Calculated properties

formula  case  method  remark  result
bare Cu2O(111)  ligand transfer O* + NbF5 → O-NbF4* + F*, which hands F to a top Cu atom (originally bonded to 1 O), 1.24 nm² cell  RPBE//r²SCAN+rVV10  not checked against measurements; a higher saddle may lie on the way; a ligand has nearly transferred in the adsorbed state; a lower path may exist; a spin crossing wasn't calculated; a surface atom is also pulled from its site; an electron probably moves on adsorption; its electronic state is in doubt; much of the barrier may be the way back from a partly reacted state; other bonds change too; the surface has already gained unpaired spins  activation barrier (from the adsorbed state) 0.67 eV
α-cristobalite SiO2(101) with 4.9 single silanols per nm²  etch step (*O)SiF3 + MeOH(g) → *OH + SiF3(OCH3)(g) (MeOH breaking the last Si-O back bond; once the site has reacted with 2 HF), 1.63 nm² cell  HSE06-D3(BJ)//r²SCAN+rVV10 with a ωB97M-V cluster correction  r2SCAN+rVV10 missed its lab check on barriers; a higher saddle may lie on the way; the saddle covers only a later part of the step  activation barrier (from the adsorbed state) 1.33 eV; transition-state energy (relative to the separated reactants) 0.59 eV
non-crystalline Ta3N5  reaction Ta-N + H2O → Ta-OH + H-N of one molecule with one Ta-N bond, bond with min. ETS among those tested  r²SCAN+rVV10  barely checked against measurements; a learned potential made the glass; probably about 0.2 eV too low, to judge by coupled cluster on molecules; the search is unsure in glasses with a metal; the molecule may have easier ways to react; the attacked bond doesn't fully break  activation barrier (from the molecule's lowest state beside the bond) 0.05 eV
otherwise clean Si(001)-2×1 in which one Ga atom replaces the first atom's dimer partner  reaction H* + H* → H2(g) (recombinative desorption) at neighbouring atoms of two dimers in one row (Si-H and Si-H), periodic surface cell, 2.36 nm²  rev-vdW-DF2//r²SCAN+rVV10  r2SCAN+rVV10 missed its lab check on barriers; a bare dimer is flat rather than buckled in some state  activation barrier 1.98 eV; reverse barrier (from the adsorbed products) 0.02 eV
NH2/NH-terminated β-Si3N4(0001) (6.0 NH2/nm², 6.0 NH/nm²)  etch step (*N)2(*NH)Si(SH) + HF(g) → (*N)2(*NH)SiF + H2S(g) (HF replacing SH), supercell cross-section 1.50 nm²  HSE06-D3(BJ)//r²SCAN+rVV10 with a ωB97M-V cluster correction  r2SCAN+rVV10 missed its lab check on barriers  activation barrier (from the adsorbed state) 1.87 eV; transition-state energy (relative to the separated reactants) 1.47 eV; reverse barrier (from the adsorbed products) 2.62 eV
otherwise unpassivated Si(001)-(2×1)  reaction GeH2C4H9* → GeH2* + H* + CH2C(CH3)2(g) (β-hydride elimination; the group's β H atom goes to a surface Si atom that is three or more bonds from its site) at the two atoms of one dimer (Si-GeH2C4H9 and Si-H), periodic surface cell, 2.36 nm²  rev-vdW-DF2//r²SCAN+rVV10  not checked against measurements; a lower path may exist; the saddle covers only part of the step  activation barrier (from the start of the path) 0.90 eV; reverse barrier (from the adsorbed products) 0.06 eV; overall barrier (largest rise from any state to a later one, desorption included) 1.92 eV
amorphous InGaZnO4 with 6.9 OH per nm²  reaction C6H6N* + H* → aniline at a full inhibitor layer of aniline (bound by aniline + OH* → C6H6N* + H2O; 4.3 per nm²), 1.16 nm² cell  r²SCAN+rVV10  this method missed its lab check on layers' densities and losses; one patch of a glass that a learned potential made; the slab has a lower form  activation barrier 1.51 eV; reaction energy (to the adsorbed products) 0.47 eV; reaction energy (to the separated products) 1.36 eV; desorption energy of the gaseous product 0.89 eV
otherwise clean (10-10)-oriented AlN surface  reaction In(CH3)3(g) + NH2* → NH(In(CH3)2)* + CH4(g) (exchange with a surface group; the two bonds swap partners) at a surface Al atom, H adsorbed on a neighbouring N atom, 1.23 nm² slab cell  RPBE//r²SCAN+rVV10  not checked against measurements; the reference surface relaxed to a lower form; the surface rearranged as it relaxed  activation barrier (from the adsorbed state) 1.67 eV; transition-state energy (relative to the separated reactants) 0.77 eV
clean silicon (001) surface with a 2×1 reconstruction  reaction Sn (second layer) + Si (top layer) → Sn (top layer) + Si (second layer) (direct exchange between the top two layers; the two bonded atoms swap places directly, with no adatom or vacancy to help), periodic surface cell, 2.36 nm²  HSE06-D3(BJ)//r²SCAN+rVV10  not checked against measurements; a bare dimer is flat rather than buckled in some state; its electronic state is in doubt  activation barrier 1.17 eV; reverse barrier 1.57 eV
a-WO3 surface (4.1 OH nm⁻²) representing the native oxide of tungsten  reaction O-H* + MoOF4 → O-MoOF3* + HF, simulation cell cross-section 1.46 nm²  ωB97M-V//r²SCAN+rVV10  r2SCAN+rVV10 missed its lab check on barriers; an unconfirmed saddle; one patch of a glass that a learned potential made  activation barrier (from the adsorbed state) 0.53 eV; transition-state energy (relative to the separated reactants) -0.51 eV
clean molybdenum (110) surface  reaction hexyne → C6H9* + H* (by C-H scission; hexyne = 3-hexyne), simulation cell cross-section 1.12 nm²  rev-vdW-DF2//r²SCAN+rVV10  r2SCAN+rVV10 missed its lab check on barriers  activation barrier (from the adsorbed state) 0.49 eV; transition-state energy (relative to the separated reactants) -3.65 eV
otherwise H-terminated 4H-SiC(0001) with bilayer steps  reaction C2H2(g) → C2H2* (addition to dangling bonds; one C atom bonds to each site) at an atom of a step's edge and a top atom bonded to it (bare C and bare Si), periodic surface cell, 2.62 nm²  ωB97M-V//r²SCAN+rVV10  r2SCAN+rVV10 missed its lab check on barriers  activation barrier (from the adsorbed state) 0.18 eV; transition-state energy (relative to the separated reactants) -0.50 eV; reverse barrier 2.47 eV